r²SCAN+rVV10 predicts that Mo(100) + 15.2 H/nm² (adsorbed on the bare surface) (periodic surface cell, 0.79 nm² in area) (remark: from a provisional projection; r2SCAN+rVV10's magnetism here may be an artefact) has a mean ICOHP of the intact back bonds to Mo before the modification (surface Mo bonded to 3 H of the added atoms) of -2.18 eV and a mean ICOHP of the intact back bonds to Mo after the modification (surface Mo bonded to 3 H of the added atoms) of -1.76 eV. r²SCAN+rVV10 predicts that the HCl/α-MoO3(010) adsorption system (10.8 molecules nm⁻², initially clean surface) (periodic surface cell, 1.29 nm² in area) (remark: a rebuilt layer, which a real surface needn't reach; from a provisional projection; the slab may be too thin) has a mean ICOHP of the intact back bonds to Mo before the modification (lifted surface O bonded to 2 H of the added atoms) of -2.73 eV and a mean ICOHP of the intact back bonds to Mo after the modification (lifted surface O bonded to 2 H of the added atoms) of -3.30 eV.